First-principles data

Within r²SCAN, CaF2-type platinum dialuminide (cell parameters taken from PtGa2) is found to have a mean distance to the nearest neighbour of 2.570 Å and a mean distance from the Al site to its 4 nearest neighbours of 2.570 Å.